[PBE] rhombohedral LaRh3TlS2 (R-3m, no. 166): ΔHf = -0.76 eV/atom
[PBE] MnNiAs (F-43m): ΔHf = -0.21 eV/atom
[PBE] monoclinic Sc2V3C5 (C2/m, no. 12): ΔHf = -0.40 eV/atom
[r2SCAN+U] rhombohedral Co11VO16 (R-3m, no. 166): ΔHf = -1.41 eV/atom